Computed values

## second transition state in the aqueous oxidation of the Ge-Si bond of Ge(OH)3-SiH3 (a cluster model of SiGe) by H2O2, 3 further explicit waters, etchant at 1 mol/L, multistep oxidation; at this point: Ge-Si breaks and H transfer
B3LYP-D4/C-PCM results
r(Ge–Si_leaving): 2.589 angstrom
absolute value of the imaginary frequency: 132 cm-1

## TS2 for Ge–Si bond cleavage in Ge(SiH3)(OH)2-SiH3 (SiGe cluster model) by aqueous HF2⁻, 3 further explicit waters, etchant at 1 mol/L, associative path; at this point: Ge-Si breaks
B3LYP-D4/C-PCM results
r(Ge–Si_leaving): 3.543 angstrom
absolute value of the imaginary frequency: 68 cm-1

## second intermediate in the aqueous cleavage of the Ge-Si bond of Ge(SiH3)(OH)2-SiH3 (a cluster model of SiGe) by HF2⁻ with NH4⁺, 3 further explicit waters, etchant at 1 mol/L, its parts already together, associative path; at this point: with the bond broken and a new group on the center
B3LYP-D4/C-PCM results
r(Ge–Si_leaving): 3.921 angstrom
d(Ge–F) of the new bond: 1.804 angstrom
∠(new bond, bond to LG): 148 °

## intermediate in the aqueous cleavage of the Ge-Si bond of GeH-Si at a corner of a ten-atom cage cut from silicon and capped with H, as on a (111) face, with Si elsewhere (a cluster model of SiGe) by F⁻, 3 further explicit waters, etchant at 1 mol/L, direct path with no adduct; at this point: with the bond broken and a new group on the center
B3LYP-D4/C-PCM results
r(Ge–Si_leaving): 4.421 angstrom

## TS2 for aqueous Ge–Si hydrolysis of GeHF2-SiH3 (SiGe cluster model) by H2O, 3 further explicit waters, in pure water, associative path; at this point: Ge-Si breaks and H transfer
B3LYP-D4/C-PCM results
r(Ge–Si_leaving): 3.522 angstrom
absolute value of the imaginary frequency: 48 cm-1

## TS2 for Ge–Si bond cleavage in GeH2(OH)-SiH3 (SiGe cluster model) by aqueous HF2⁻, 3 further explicit waters, etchant at 1 mol/L, direct path with no adduct; at this point: 2 H transfers
B3LYP-D4/C-PCM results
r(Ge–Si_leaving): 3.868 angstrom
absolute value of the imaginary frequency: 619 cm-1

## third transition state in the aqueous oxidation of the Ge-Si bond of Ge(OH)3-SiH3 (a cluster model of SiGe) by peracetic acid, 3 further explicit waters, etchant at 1 mol/L, multistep oxidation; at this point: Ge-Si breaks
B3LYP-D4/C-PCM results
r(Ge–Si_leaving): 2.542 angstrom
absolute value of the imaginary frequency: 141 cm-1

## second intermediate in the aqueous oxidation of the Ge-Si bond of Ge(SiH3)F2-SiH3 (a cluster model of SiGe) by HO2⁻, 3 further explicit waters, etchant at 1 mol/L, multistep oxidation; at this point: with the bond broken and nothing in its place
B3LYP-D4/C-PCM results
r(Ge–Si_leaving): 4.019 angstrom